Ir3Cr (Pm-3m); DFT (PBE); ρ_calc: 18.74 g/cm^3; signed distance to the hull of all other phases (positive above): -109 meV per atom; crystal binding energy relative to isolated atoms: 6.76 eV atom⁻¹; Fermi-level density of states: 0.76 per eV per atom
InYN2 (Pna2_1); r2SCAN meta-GGA; ρ_calc: 5.76 g/cm^3; signed distance to the hull of all other phases (positive above): 121 meV per atom; crystal binding energy relative to isolated atoms: 4.93 eV atom⁻¹
Ga2InAu2 (P6_3/mmc); r2SCAN meta-GGA; ρ_calc: 10.68 g/cm^3; signed distance to the hull of all other phases (positive above): -18 meV per atom; crystal binding energy relative to isolated atoms: 3.25 eV atom⁻¹; Fermi-level density of states: 0.32 per eV per atom
CrCa2O4 (Cmce); r2SCAN+U; atomic volume: 11.6 Å³ per atom
Co2FeHf (Fm-3m); r2SCAN meta-GGA; shear modulus μ: 81 GPa; Young's modulus E: 209 GPa
CdS2O7 (cadmium disulfate) (P-1); r2SCAN meta-GGA; shear modulus μ: 11.1 GPa; Young's modulus E: 26 GPa
NiScSi (F-43m); DFT (PBE); formation enthalpy: -0.65 eV atom⁻¹
Li3P7 (trilithium heptaphosphide) (R3c); HSE06 hybrid DFT; calculated energy gap: 3.06 eV